Computed values

trigonal GaSiO3 (P-31m) was studied in HSE06 with independent particles, where its Abbe number on HSE06's bands equals 45.6, its electronic permittivity by independent particles on HSE06's bands equals 3.08 and its absorption coefficient at 248 nm on HSE06's bands equals 0 per μm.
A (100)-oriented surface of half-Heusler ZrRhSb was studied in r2SCAN, where its surface energy equals 1.8 J/m².
A (111)-oriented surface of tetragonal Y4ZrRh5 (P4/mmm) was studied in r2SCAN, where its surface energy equals 1.4 J/m².
Zr5Sn3 (P63/mcm) was studied in r²SCAN+rVV10, from the optical spectrum, where its plasma energy of the free electrons equals 2.50 eV.
wolframite indium tantalate (P2/c) was studied in r²SCAN with the gap of HSE06, with independent particles, where its highest principal refractive index at 633 nm equals 2.12.
Within rev-vdW-DF2, CdGa4Sb4Se (R3m) is found to have a volume of 29 Å³ per atom.
Zn2SiS4 (I-4) (temperature: 300) was studied in Boltzmann equation in r²SCAN, where its mean lattice thermal conductivity in r2SCAN at 300 K equals 11.0 W/(m K), its lattice thermal conductivity in its worst direction at 300 K by the Boltzmann equation in r2SCAN equals 10.50 W/(m K), its ratio of the best direction's lattice thermal conductivity to the worst's at 300 K by the Boltzmann equation in r2SCAN equals 1.07, its mean width of the phonons, as a share of their frequency, at 300 K by the Boltzmann equation in r2SCAN equals 1.11 % and its share of the lattice thermal conductivity that is tunnelling between modes at 300 K by the Boltzmann equation in r2SCAN equals 0.71 %.
Within r2SCAN, the (10-1) surface of Ni7PtGe8 (P-1) (no spin) is found to have a work function of 4.6 eV.
Within r2SCAN, orthorhombic Mo2BeB (Amm2) is found to have a formation energy of -0.4 eV per atom.
A (131)-oriented surface of monoclinic YZr4N6 (C2/m) was studied in r2SCAN, where its surface energy equals 1.3 J/m².
Within r2SCAN, monoclinic BaMg3TiN4 (Cm) is found to have a lattice thermal conductivity along a at 300 K by the Boltzmann equation in r2SCAN of 6.77 W/(m K), a lattice thermal conductivity along b at 300 K by the Boltzmann equation in r2SCAN of 11.60 W/(m K), a lattice thermal conductivity along c at 300 K by the Boltzmann equation in r2SCAN of 6.75 W/(m K), a free path beyond which half of the heat is carried at 300 K by the Boltzmann equation in r2SCAN of 27.4 nm, a mean lattice thermal conductivity with one isotope of each element at 300 K by the Boltzmann equation in r2SCAN of 8.33 W/(m K) and a share of the heat-carrying phonons' scattering that is by four-phonon collisions at 300 K by the Boltzmann equation in r2SCAN of 4.8 %.
hexagonal ScNbGaC (P-6m2) was studied in r2SCAN, where its shear modulus equals 97 GPa and its Young's modulus equals 236 GPa.
Mn2FeSi (F-43m) (j: 0.2, double counting: fixed, bands: r2scan, kelvin: 600, wavelength: 5000) was studied in r²SCAN+DMFT at 600 K with J = 0.2 eV and a fixed double counting, where its paramagnet's gap in DMFT's optics equals 0.0 eV, its reflectance at 5000 nm by DMFT equals 80 %, its absorption coefficient at 5000 nm by DMFT equals 21.5 per μm, its weight of the conductivity under 0.5 eV by DMFT, as a share of the bands' equals 76 %, its solar absorptance of a metal's flat surface by DMFT equals 35 % and its daylight transmittance of a metal's 10 nm film by DMFT equals 16 %.
monoclinic vanadium diphosphide (VP2) (C2/m) was studied in r2SCAN, where its density equals 4.59 g/cm³, its energy above competing phases equals -4 meV/atom, its cohesive energy equals 4.47 eV/atom and its states at Fermi level equals 0.11 per eV per atom. As measured, VP2 (C2/m) has a density of 4.557 g/cm³ (X-ray).
Within r2SCAN, a (100)-oriented surface of orthorhombic Ra2Ge (Pnma) is found to have a work function of 2.0 eV.
cubic RhSbS (P2_13) was studied in PBEsol, with HSE06's band energies (remark: not converged), where its momentum relaxation time of holes equals 70 fs, its hole mobility from full matrix elements, along the best axis equals 300 cm²/(V s), its weighted hole mobility, the mobility times the density-of-states mass to the power 3/2 equals 540 cm²/(V s) and its ambipolar mobility equals 32.2 cm²/(V s).
Within HSEsol, tetragonal TlCl2 (I4_1/a) is found to have a calculated least direct gap of 3.38 eV, a calculated band gap with spin-orbit coupling of 3.25 eV, a density of 4.92 g/cm³ and an energy above competing phases of -20 meV/atom. When it is measured, the density is 4.64 g/cm³ (scheelite type).
Within r²SCAN+rVV10, the (310) surface of NaB3H8 (Pmn21) is found to have a surface energy of 0.2 J/m².
Within r2SCAN, Cs2CdSnTe4 (I-42m) is found to have a density of 5.15 g/cm³, an energy above competing phases of -15 meV/atom and a cohesive energy of 2.67 eV/atom.
Within r2SCAN, tetragonal Zr2TlIn (P4/mmm) is found to have a calculated band gap of 0.0 eV.
tetragonal Zr4CuAl (I422) was studied in r²SCAN, for the best-conducting or the mean polarisation (remark: above a zero of ε1 at 0.12 eV that is too damped to count), where its energy of the lowest plasmon for the best-conducting or the mean polarisation equals 15.80 eV.
Within r2SCAN, a (001)-oriented surface of tetragonal Mn8Rh (I4/mmm) is found to have a surface energy of 1.8 J/m².
Within r2SCAN, tetragonal CaCu6Ge2 (P4/mmm) is found to have a calculated band gap of 0.0 eV.
orthorhombic germane (GeH4) (P2_12_12_1) was studied in HSE06+D3, where its calculated band gap equals 7.1 eV.